Computed values

compound, system, functional, remark, result
amorphous In-Ga-Zn oxide (In:Ga:Zn = 1:2:1), defect-free, HSE06 on r2SCAN geometries, such values missed their lab check; a learned potential made the glass, "mean size of the quadrupole coupling C_Q of ⁶⁷Zn, highest of 8 quenched samples 27.0 MHz; 1σ scatter of the mean quadrupole coupling constant magnitude C_Q of ⁶⁷Zn over 8 quenched samples 2.7 MHz; gallium-71 mean absolute C_Q (average of 8 quenched samples) 16.9 MHz; mean size of the quadrupole coupling C_Q of ⁷¹Ga, lowest of 8 quenched samples 14.9 MHz; average magnitude of the ⁷¹Ga quadrupole coupling constant C_Q, maximum of 8 quenched samples 18.3 MHz; 1σ dispersion of the mean absolute C_Q(⁷¹Ga) over 8 quenched samples 1.2 MHz"
amorphous In-Ga-Zn oxide (In:Ga:Zn = 10:1:1), "6 Zn atoms, defect-free, quenched sample 5", HSE06 on r2SCAN geometries, such values missed their lab check; a learned potential made the glass, mean abs(C_Q) of Zn-67 over all sites 20.9 MHz; ⁶⁷Zn QCC C_Q (mean magnitude over the 3 atoms with oxygen coordination number 4) 21.4 MHz; ⁶⁷Zn QCC C_Q (mean magnitude over the 3 atoms with oxygen coordination number 5) 20.4 MHz
amorphous In-Ga-Zn oxide (In:Ga:Zn = 4:1:1), defect-free, HSE06 on r2SCAN geometries, such values missed their lab check; a learned potential made the glass, "mean size of the quadrupole coupling C_Q of ⁶⁷Zn, highest of 7 quenched samples 30.9 MHz; 1σ scatter of the mean quadrupole coupling constant magnitude C_Q of ⁶⁷Zn over 7 quenched samples 4.0 MHz; gallium-71 mean absolute C_Q (average of 7 quenched samples) 16.4 MHz; mean size of the quadrupole coupling C_Q of ⁷¹Ga, lowest of 7 quenched samples 14.1 MHz; average magnitude of the ⁷¹Ga quadrupole coupling constant C_Q, maximum of 7 quenched samples 18.6 MHz; 1σ dispersion of the mean absolute C_Q(⁷¹Ga) over 7 quenched samples 1.6 MHz"
amorphous In-Ga-Zn oxide (In:Ga:Zn = 1:1:2), defect-free, DFT-r2SCAN, such values missed their lab check; a learned potential made the glass, "mean size of the quadrupole coupling C_Q of ⁶⁷Zn, highest of 8 quenched samples 24.8 MHz; 1σ scatter of the mean quadrupole coupling constant magnitude C_Q of ⁶⁷Zn over 8 quenched samples 1.4 MHz; gallium-71 mean absolute C_Q (average of 8 quenched samples) 15.4 MHz; mean size of the quadrupole coupling C_Q of ⁷¹Ga, lowest of 8 quenched samples 13.4 MHz; average magnitude of the ⁷¹Ga quadrupole coupling constant C_Q, maximum of 8 quenched samples 16.9 MHz; 1σ dispersion of the mean absolute C_Q(⁷¹Ga) over 8 quenched samples 1.3 MHz"
non-crystalline In–Ga–Zn oxide with [In]:[Ga]:[Zn] = 2:1:2, "28 Zn atoms, defect-free, melt-quenched sample 6", DFT-r2SCAN, such values missed their lab check; a learned potential made the glass, mean abs(C_Q) of Zn-67 over all sites 19.0 MHz; ⁶⁷Zn QCC C_Q (mean magnitude over the 23 atoms with oxygen coordination number 4) 18.2 MHz; ⁶⁷Zn QCC C_Q (mean magnitude over the 5 atoms with oxygen coordination number 5) 22.8 MHz
non-crystalline In–Ga–Zn oxide with [In]:[Ga]:[Zn] = 2:1:1, "18 Zn atoms, defect-free, melt-quenched sample 8", DFT-r2SCAN, such values missed their lab check; a learned potential made the glass, mean abs(C_Q) of Zn-67 over all sites 22.1 MHz; ⁶⁷Zn QCC C_Q (mean magnitude over the 14 atoms with oxygen coordination number 4) 22.3 MHz; ⁶⁷Zn QCC C_Q (mean magnitude over the 3 atoms with oxygen coordination number 5) 26.2 MHz
a-InZnO (In:Zn = 5:1), "12 Zn atoms, defect-free, melt-quenched sample 7", DFT-r2SCAN, such values missed their lab check; a learned potential made the glass, mean abs(C_Q) of Zn-67 over all sites 21.2 MHz; ⁶⁷Zn QCC C_Q (mean magnitude over the 8 atoms with oxygen coordination number 4) 21.7 MHz; ⁶⁷Zn QCC C_Q (mean magnitude over the 4 atoms with oxygen coordination number 5) 20.3 MHz
a-InZnO (In:Zn = 1:5), "60 Zn atoms, defect-free, melt-quenched sample 5", HSE06 on r2SCAN geometries, such values missed their lab check; a learned potential made the glass, mean abs(C_Q) of Zn-67 over all sites 19.4 MHz; ⁶⁷Zn QCC C_Q (mean magnitude over the 52 atoms with oxygen coordination number 4) 20.3 MHz; ⁶⁷Zn QCC C_Q (mean magnitude over the 8 atoms with oxygen coordination number 5) 13.7 MHz